DFT results

r²SCAN+rVV10 gives the reaction Si-N + H2 → Si-H + H-N of one molecule with one Si-N bond in non-crystalline SiCN hydrogenated to 21 at.% H (cell formula Si₄₆N₃₂C₂₆H₂₈) (one 1.87 Å Si-N bond singled out for a low TS, attacked Si center bearing 3 N and 1 C, outgoing N attached to 3 Si with its other bonds 108° and 133° from the one that breaks) (remark: this method missed its lab check on reaction energies; the glass is a bond-switching model; this glass's gap and easiest reactions may be those of defects) a reaction free energy ΔG (T = 25 °C, p = 1 bar for each gas) of -0.09 eV, a reaction free energy ΔG (T = 400 °C, p = 1 bar for each gas) of 0.43 eV and a reaction free energy ΔG (T = 900 °C, p = 1 bar for each gas) of 1.15 eV.